{"compound": "Cs2In2(Te4O10)(TeO3)2", "space_group": "P-1", "method": "r²SCAN shifted to the HSE06 gap", "n(0)": 1.90, "electronic part of the relative permittivity (εel)": 3.63, "n at 589 nm": 1.95, "Δn(λ → ∞)": 0.135, "optical anisotropy Δn (589 nm)": 0.149, "Abbe number": 27}
{"compound": "C₂₄H₂₆N₄Ni₂O₁₆", "space_group": "P-1", "method": "r²SCAN+rVV10 shifted to the HSE06 gap", "n(0)": 1.75, "electronic part of the relative permittivity (εel)": 3.05, "n at 589 nm": 1.79, "Δn(λ → ∞)": 0.316, "optical anisotropy Δn (589 nm)": 0.367, "Abbe number": 21}
{"compound": "W₂MoSe₄S₂", "space_group": "P3m1", "method": "r²SCAN+rVV10 shifted to the HSE06 gap", "n(0)": 3.45, "electronic part of the relative permittivity (εel)": 11.9, "n at 589 nm": 4.32, "Δn(λ → ∞)": 0.749, "optical anisotropy Δn (589 nm)": 1.559, "photon energy at which the direct absorption coefficient reaches 1 μm⁻¹ [eV]": 1.74}
{"compound": "K₂Mo₂O₇", "space_group": "C2/m", "method": "r²SCAN shifted to the HSE06 gap", "n(0)": 1.74, "electronic part of the relative permittivity (εel)": 3.02, "n at 589 nm": 1.78, "Δn(λ → ∞)": 0.109, "optical anisotropy Δn (589 nm)": 0.116, "Abbe number": 29}
{"compound": "Rb₃CeNb₂O₈", "space_group": "P-3m1", "method": "r²SCAN+U shifted to the HSE06 gap", "n(0)": 1.75, "electronic part of the relative permittivity (εel)": 3.07, "n at 589 nm": 1.78, "Δn(λ → ∞)": 0.056, "optical anisotropy Δn (589 nm)": 0.059, "Abbe number": 44}
{"compound": "Ag3VO4", "space_group": "I-42m", "method": "r²SCAN shifted to the HSE06 gap", "n(0)": 2.17, "electronic part of the relative permittivity (εel)": 4.71, "n at 589 nm": 2.28, "Δn(λ → ∞)": 0.018, "optical anisotropy Δn (589 nm)": 0.037, "photon energy at which the direct absorption coefficient reaches 1 μm⁻¹ [eV]": 3.00}
{"compound": "TlLa2NiO6", "space_group": "P21/c", "method": "r²SCAN+U shifted to the HSE06 gap", "n(0)": 2.44, "electronic part of the relative permittivity (εel)": 5.95, "n at 589 nm": 2.96, "Δn(λ → ∞)": 0.225, "optical anisotropy Δn (589 nm)": 0.537, "photon energy at which the direct absorption coefficient reaches 1 μm⁻¹ [eV]": 2.04}
{"compound": "CdMn2SnCl8", "space_group": "P2/m", "method": "r²SCAN+U+rVV10 shifted to the HSE06 gap", "n(0)": 1.97, "electronic part of the relative permittivity (εel)": 3.86, "n at 589 nm": 2.03, "Δn(λ → ∞)": 0.018, "optical anisotropy Δn (589 nm)": 0.016, "Abbe number": 21}
{"compound": "CsK₃Tl₂Cl₆", "space_group": "C2/m", "method": "r²SCAN+rVV10 shifted to the HSE06 gap", "n(0)": 1.73, "electronic part of the relative permittivity (εel)": 2.98, "n at 589 nm": 1.76, "Δn(λ → ∞)": 0.011, "optical anisotropy Δn (589 nm)": 0.012, "Abbe number": 29}
{"compound": "AcCdSbO", "space_group": "P4/nmm", "method": "r²SCAN shifted to the HSE06 gap", "n(0)": 3.11, "electronic part of the relative permittivity (εel)": 9.68, "n at 589 nm": 3.70, "Δn(λ → ∞)": 0.062, "optical anisotropy Δn (589 nm)": 0.273, "photon energy at which the direct absorption coefficient reaches 1 μm⁻¹ [eV]": 1.97}
{"compound": "SrLaCuTeS2", "space_group": "Cmcm", "method": "r²SCAN+rVV10 shifted to the HSE06 gap", "n(0)": 2.49, "electronic part of the relative permittivity (εel)": 6.20, "n at 589 nm": 2.71, "Δn(λ → ∞)": 0.105, "optical anisotropy Δn (589 nm)": 0.130, "photon energy at which the direct absorption coefficient reaches 1 μm⁻¹ [eV]": 2.51}
{"compound": "ErCo(CN)₆·4H₂O", "space_group": "Cmcm", "method": "r²SCAN+rVV10 shifted to the HSE06 gap", "n(0)": 1.64, "electronic part of the relative permittivity (εel)": 2.70, "n at 589 nm": 1.66, "Δn(λ → ∞)": 0.007, "optical anisotropy Δn (589 nm)": 0.009, "Abbe number": 52}
{"compound": "TlBiCoCl₆", "space_group": "P312", "method": "r²SCAN+U+rVV10 shifted to the HSE06 gap", "n(0)": 1.94, "electronic part of the relative permittivity (εel)": 3.75, "n at 589 nm": 1.99, "Δn(λ → ∞)": 0.035, "optical anisotropy Δn (589 nm)": 0.039, "Abbe number": 22}
{"compound": "Au₂SeBr₃", "space_group": "P-1", "method": "r²SCAN+rVV10 shifted to the HSE06 gap", "n(0)": 3.65, "electronic part of the relative permittivity (εel)": 13.3, "n at 589 nm": 2.46, "Δn(λ → ∞)": 2.642, "optical anisotropy Δn (589 nm)": 0.618, "photon energy at which the direct absorption coefficient reaches 1 μm⁻¹ [eV]": 0.87}
{"compound": "CrTiNbO6", "space_group": "P42nm", "method": "r²SCAN+U shifted to the HSE06 gap", "n(0)": 2.36, "electronic part of the relative permittivity (εel)": 5.55, "n at 589 nm": 2.46, "Δn(λ → ∞)": 0.148, "optical anisotropy Δn (589 nm)": 0.160, "Abbe number": 18}
{"compound": "C8H8CoN4O2S2", "space_group": "P21/c", "method": "r²SCAN+rVV10 shifted to the HSE06 gap", "n(0)": 1.94, "electronic part of the relative permittivity (εel)": 3.77, "n at 589 nm": 2.04, "Δn(λ → ∞)": 0.614, "optical anisotropy Δn (589 nm)": 0.732, "Abbe number": 11}
{"compound": "Rb₂Nb₃Cl₉", "space_group": "C2/m", "method": "r²SCAN+rVV10 shifted to the HSE06 gap", "n(0)": 2.37, "electronic part of the relative permittivity (εel)": 5.60, "n at 589 nm": 1.94, "Δn(λ → ∞)": 0.009, "optical anisotropy Δn (589 nm)": 0.119, "photon energy at which the direct absorption coefficient reaches 1 μm⁻¹ [eV]": 1.59}
{"compound": "TlAcI", "space_group": "R-3m", "method": "r²SCAN shifted to the HSE06 gap + spin-orbit coupling", "n(0)": 3.61, "electronic part of the relative permittivity (εel)": 13.0, "n at 589 nm": 3.58, "Δn(λ → ∞)": 0.641, "optical anisotropy Δn (589 nm)": 0.006, "photon energy at which the direct absorption coefficient reaches 1 μm⁻¹ [eV]": 0.72}
{"compound": "Li₂Sr₄Si₄ON₈", "space_group": "P4/mnc", "method": "r²SCAN shifted to the HSE06 gap", "n(0)": 2.03, "electronic part of the relative permittivity (εel)": 4.11, "n at 589 nm": 2.07, "Δn(λ → ∞)": 0.013, "optical anisotropy Δn (589 nm)": 0.015, "Abbe number": 31}
{"compound": "Na₂CaThSe₄", "space_group": "P2/m", "method": "r²SCAN+rVV10 shifted to the HSE06 gap", "n(0)": 2.32, "electronic part of the relative permittivity (εel)": 5.37, "n at 589 nm": 2.46, "Δn(λ → ∞)": 0.118, "optical anisotropy Δn (589 nm)": 0.146, "photon energy at which the direct absorption coefficient reaches 1 μm⁻¹ [eV]": 3.40}
{"compound": "KTl(BH₄)₂", "space_group": "R-3m", "method": "r²SCAN shifted to the HSE06 gap", "n(0)": 1.71, "electronic part of the relative permittivity (εel)": 2.92, "n at 589 nm": 1.74, "Δn(λ → ∞)": 0.003, "optical anisotropy Δn (589 nm)": 0.003, "Abbe number": 31}
{"compound": "Mn₃CrO₈", "space_group": "R-3m", "method": "r²SCAN+U+rVV10 shifted to the HSE06 gap", "n(0)": 2.51, "electronic part of the relative permittivity (εel)": 6.32, "n at 589 nm": 2.79, "Δn(λ → ∞)": 0.552, "optical anisotropy Δn (589 nm)": 0.663, "photon energy at which the direct absorption coefficient reaches 1 μm⁻¹ [eV]": 2.33}
{"compound": "SrCuHgF₆", "space_group": "C2", "method": "r²SCAN shifted to the HSE06 gap", "n(0)": 1.54, "electronic part of the relative permittivity (εel)": 2.37, "n at 589 nm": 1.55, "Δn(λ → ∞)": 0.055, "optical anisotropy Δn (589 nm)": 0.058, "Abbe number": 63}
{"compound": "BaScO₂F", "space_group": "P4/mmm", "method": "r²SCAN shifted to the HSE06 gap", "n(0)": 1.89, "electronic part of the relative permittivity (εel)": 3.57, "n at 589 nm": 1.92, "Δn(λ → ∞)": 0.092, "optical anisotropy Δn (589 nm)": 0.102, "Abbe number": 41}